DFT results

Q: What does ωB97M-V//ωB97X-D3(BJ) give for gaseous TaF5(py) (name: pentafluoro(pyridine)tantalum)?
A: The C 2p character of the vertically ionized orbital is 97 % and the r_rms of the orbital vacated on vertical ionisation is 1.7 angstrom.

Q: What does r2SCAN on r2SCAN+rVV10 geometries give for a surface Si atom (bonded to 3 Si, and to C of the adsorbate; 1.4 Å below the adsorbate-free surface's top heavy atom) beside reacted AlMe2Cl (split into CH3AlClF (with F from the slab, on F) and CH3 (on Si)) on Si(100)-(2×1), with one F on each dimer atom (coverage 0.85 per nm²) (remark: other products may be lower)?
A: The Bader effective charge of silicon in the ground state is 0.89 e and the q_Bader(Si) with the core hole (hole charge included) is -0.68 e.

Task: estimate the PBEsol on rescaled r2SCAN geometries (VASP) result for V_Ag at the (111) ISF in Ag (space group Fm-3m) (relative to its site in the bulk) (remark: not checked against measurements).
Answer: site energy at 1.2 Å from the fault center (hexagonal stacking) 0.001 eV and E_site at d = 3.6 Å from the fault center (cubic layer) 0.004 eV

Task: estimate the HSE06 on r2SCAN geometries result for an O atom (bonded to 1 In, 1 Ga and 1 Zn; to 1 In, 1 Ga and 2 Zn without the defect; 1.73 Å from the defect) at interstitial H (charge -1; as a hydroxyl; nearest metals Zn at 2.4 Å, Zn at 2.4 Å, Zn at 2.5 Å, Zn at 2.5 Å and Ga at 2.6 Å) in InGaZnO4 in a low-density amorphous state at 4.75 g/cm³ (remark: such values missed their lab check; a learned potential made the glass; it may ionize in a larger cell; metals trap two of the electrons, and in HSE06 such forms are almost never as stable as charge +1).
Answer: electric quadrupole coupling constant C_Q of the O-17 nucleus -3.72 MHz